Within MS-B86bl, V_O[0] (site 8 of 8) in Nb2AlScO8 [Cm] (36-atom cell, from the pure elements) (remark: doubtful: it includes the strain energy of another functional's geometry) is found to have a formation energy of 5.56 eV.